Calculated properties

Crystal; System; Functional; Remark; Result
CH3 adsorbed on Si-terminated PtSi(011) (axes b < a < c) carrying 6.3 preadsorbed Cl per nm²; 1.58 nm² cell; rev-vdW-DF2; the surface itself rearranges; "smallest bond length between C of the adsorbate and Si of the surface 1.88 Å; d_C–H of the adsorbed species 1.10 Å"
cyclo[C(CHCH3)CHCHCHCH] adsorbed on Si-terminated NiSi2(111) precovered with 15.6 Si per nm²; 1.15 nm² cell; rev-vdW-DF2; "the surface itself rearranges; the layer rearranges into a lower form than its reference"; "smallest bond length between C of the adsorbate and Si of the surface 1.96 Å; longest C-C bond length in the adsorbate 1.53 Å"
CH3C(CH2)NH2 adsorbate on the Co/Si-terminated CoSi2(110) facet; -; rev-vdW-DF2; -; "smallest bond length between C of the adsorbate and Si of the surface 1.95 Å; smallest bond length between N of the adsorbate and Co of the surface 2.08 Å; longest C-C bond length in the adsorbate 1.53 Å; d_C–N of the adsorbed species 1.51 Å"
CO* on Ni/Si-terminated NiSi(111) with 8.6 CO/nm² preadsorbed; 1.16 nm² cell; rev-vdW-DF2; the layer rearranges into a higher form than its reference, and a lower one may exist; "smallest bond length between C of the adsorbate and Si of the surface 1.96 Å; d_C–O of the adsorbed species 1.19 Å"